formula & system & method & remark & result \\
\hline
gas-phase reaction HfCp2Cl2 + cyclo[NHSiH2NHSiH2] → Hf(NHSiH2NHSiH2Cl)Cp2Cl & second reactant: a molecular model of a silazane ring of two Si; surface modeled: silicon nitride & ωB97X-D3(BJ) & a structure keeps a stray imaginary mode & reaction entropy at 298 K and 1 bar -175.0 J/(mol K); zero-point contribution to the reaction enthalpy 6.3 kJ/mol \\
amorphous silicon nitride with 20 at.% incorporated H (SiN:H, simulated as Si$_{44}$N$_{62}$H$_{26}$) & reaction Si-N + H2S → Si-SH + H-N of one molecule with one Si-N bond, at one 1.75 Å bond picked as typical, with the attacked Si bonded to 4 N, and the leaving N to 3 Si at angles of 112° and 124° to the bond, with the molecule beside it, before it reacts & r²SCAN+rVV10 & the glass is a bond-switching model & Bader charge of the attacked Si 3.09 e; Bader charge of the leaving N -2.29 e; Bader charge of the molecule's S 0.04 e; Bader charge of the transferred H -0.04 e \\
bcc Ta & diffusion of the $\mathrm{Mo_{Ta}}$-$\mathrm{V_{Ta}}$ complex, path: the lowest for long-range travel & RPBE & the same calculation in PBEsol missed its lab check & migration volume (positive if pressure raises the barrier) 1.2 Å³; slope of the migration barrier with tensile biaxial strain in the (110) plane (minimum over orientations) -22 meV/%; slope of the migration barrier with tensile biaxial strain in the (110) plane (maximum over orientations) -5 meV/%; slope of the migration barrier with tensile strain under uniaxial stress along [100] -3 meV/% \\
amorphous Si4O5N2 & one HCl molecule, at one cell's lowest site, centred 2.72 Å from the nearest atom of the undisturbed glass, closest contact H to O 2.23 Å & r²SCAN on r²SCAN+rVV10 geometries & not checked against measurements; a learned potential made the glass; for the intact gas, which may also react with the glass & solution energy (from the free gas, negative if bound) 0.11 eV \\